DFT results

SnSi3 in Pmma, neutral Sn vacancy, 32-atom cell, Si-rich; PET-OMat-S (machine-learned potential); defect formation energy 0.99 eV
ScAl3N4 in Pm-3m, neutral Al-on-Sc antisite, 32-atom cell, from the pure elements; SCAN (remark: doubtful: it includes the strain energy of another functional's geometry); defect formation energy 0.00 eV
BaFe2Al9 in P6/mmm, neutral Al vacancy (10-fold site), 24-atom cell, from the pure elements; DFT (PBEsol); defect formation energy 2.16 eV
inverse spinel MgGa2O4 in Imma, neutral Ga-on-Mg antisite, 28-atom cell, from the pure elements; MACE-MPA-0 (machine-learned potential); defect formation energy 2.44 eV
rutile stannic oxide in P4$_2$/mnm, #136, neutral native O interstitial (O$_{\mathrm{i}}$), 24-atom host supercell, O-rich regime; r2SCAN meta-GGA; defect formation energy 2.55 eV
Ge7Si3 in R3m, neutral Si vacancy (site 3 of 3), 30-atom cell, Ge-rich; DFT (PBEsol) (remark: doubtful: it includes the strain energy of another functional's geometry); defect formation energy 2.75 eV
monoclinic hafnium dioxide, neutral interstitial F atom (F$_{\mathrm{i}}$), 24-atom cell, chemical potentials of the pure elements; SevenNet-0+D3(BJ) (machine-learned potential); defect formation energy -0.26 eV
TiNb$_2$MoN$_4$ in P3m1, #156, neutral antisite Mo on the Nb sublattice (MoNb) (site 2 of 2), 32-atom cell, chemical potentials of the pure elements; DFT (PBE); defect formation energy 1.05 eV
InGa$_5$P$_6$ in P3m1, #156, neutral antisite In on the P sublattice (InP) (site 5 of 6), 36-atom cell, chemical potentials of the pure elements; DFT (PBE); defect formation energy 2.93 eV
Mg$_8$SiGe$_3$ in Pm$\bar{3}$m, #221, neutral antisite Si on the Ge sublattice (SiGe), 24-atom cell, chemical potentials of the pure elements; SevenNet-0 (machine-learned potential); defect formation energy 0.52 eV
HfZr4C2N3 in C2/m, neutral Zr vacancy (site 2 of 2), 30-atom cell, from the pure elements; revTPSS (remark: doubtful: it includes the strain energy of another functional's geometry); defect formation energy 6.36 eV
cotunnite-type CaH2 in Pnma, neutral H vacancy (11-fold site), 24-atom cell, Ca-rich; revPBE (remark: doubtful); defect formation energy 0.35 eV
LaBi$_2$FeO$_6$ in R3, #146, neutral vacancy on the O sublattice (VO) (4-fold site), 30-atom cell, chemical potentials of the pure elements; WC (remark: doubtful: it includes the strain energy of another functional's geometry); defect formation energy 4.13 eV
SnSi$_4$C$_3$Ge$_2$ in P3m1, #156, neutral vacancy on the C sublattice (VC) (site 2 of 3), 30-atom cell, chemical potentials of the pure elements; revTPSS (remark: doubtful: it includes the strain energy of another functional's geometry); defect formation energy -0.12 eV
Al$_2$PAs in P$\bar{4}$m2, #115, neutral interstitial O atom (O$_{\mathrm{i}}$), 32-atom cell, chemical potentials of the pure elements; RPBE (remark: doubtful: it includes the strain energy of another functional's geometry); defect formation energy -1.23 eV
La2Pd2Cd in P4/mbm, neutral Pd interstitial, 30-atom cell, from the pure elements; PET-MAD-S 1.6 (machine-learned potential); defect formation energy 0.03 eV
Ge$_3$Si$_3$N$_8$ in P$\bar{6}$, #174, neutral vacancy on the N sublattice (VN) (next to 2 Ge and 1 Si), 28-atom cell, chemical potentials of the pure elements; r2SCAN meta-GGA (remark: doubtful: it includes the strain energy of another functional's geometry); defect formation energy 3.88 eV
Sn3GeO8 in Pmmm, neutral O vacancy (site 1 of 4), 24-atom cell, from the pure elements; r2SCAN meta-GGA; defect formation energy 4.31 eV
BaSr2Hf3O9 in P4/mmm, neutral Hf vacancy (site 1 of 2), 30-atom cell, from the pure elements; DFT-LDA (remark: doubtful: it includes the strain energy of another functional's geometry); defect formation energy 17.92 eV
Ti$_2$GeSi$_3$ in C2, #5, neutral antisite Si on the Ti sublattice (SiTi) (next to 3 Ge and 7 Si), 36-atom cell, chemical potentials of the pure elements; DFT (PBE); defect formation energy 4.20 eV
LiAgTa$_2$Te$_6$ in C2/m, #12, neutral vacancy on the Te sublattice (VTe) (next to 2 Li, 3 Ta and 7 Te), 30-atom cell, chemical potentials of the pure elements; r2SCAN meta-GGA (remark: doubtful: it includes the strain energy of another functional's geometry); defect formation energy 1.50 eV
Ru$_2$Al$_3$ in I4/mmm, #139, neutral vacancy on the Al sublattice (VAl) (next to 9 Al and 5 Ru), 45-atom host supercell, Ru-rich regime; DFT (PBE) (remark: doubtful: it includes the strain energy of another functional's geometry); defect formation energy 1.45 eV
manganese(II) metaphosphate in P$\bar{3}$1m, #162, neutral native O interstitial (O$_{\mathrm{i}}$), 27-atom cell, chemical potentials of the pure elements; DFT (PBEsol); defect formation energy 2.95 eV
scandium(III) oxide in R$\bar{3}$c, #167, neutral vacancy on the O sublattice (VO), 40-atom host supercell, O-rich regime; DFT (PBEsol); defect formation energy 6.74 eV
Rb3TaO8 in I-42m, neutral Rb vacancy (12-fold site), 24-atom cell, from the pure elements; DFT-LDA; defect formation energy 4.46 eV
Hf2Zr4CN5 in P3m1, neutral N vacancy (site 5 of 5), 36-atom cell, from the pure elements; DFT (PBE) (remark: doubtful: it includes the strain energy of another functional's geometry); defect formation energy 3.48 eV
In$_2$Al$_3$SbAs$_4$ in P1, #1, neutral antisite Sb on the Al sublattice (SbAl) (site 1 of 3), 30-atom cell, chemical potentials of the pure elements; DFT (PBEsol) (remark: doubtful: it includes the strain energy of another functional's geometry); defect formation energy 1.75 eV
Li2AuGa in F-43m, neutral Li-on-Ga antisite, 32-atom cell, from the pure elements; r2SCAN meta-GGA (remark: doubtful: it includes the strain energy of another functional's geometry); defect formation energy 0.54 eV
Sn$_2$GeSiO$_8$ in I$\bar{4}$, #82, neutral antisite Si on the Sn sublattice (SiSn) (4-fold site), 24-atom cell, chemical potentials of the pure elements; DFT-LDA (remark: doubtful: it includes the strain energy of another functional's geometry); defect formation energy -1.18 eV
KNbO3 in Amm2, neutral O vacancy (6-fold site), 30-atom cell, from the pure elements; SevenNet-l3i5 (machine-learned potential); defect formation energy 4.71 eV
PdPt$_3$S$_4$ in Fmmm, #69, neutral antisite Pd on the Pt sublattice (PdPt) (site 2 of 2), 24-atom cell, chemical potentials of the pure elements; DFT (PBEsol); defect formation energy 0.08 eV
Ga5P3As2 in Cm, neutral As vacancy (site 1 of 2), 30-atom cell, from the pure elements; DFT (PBEsol) (remark: doubtful); defect formation energy 2.82 eV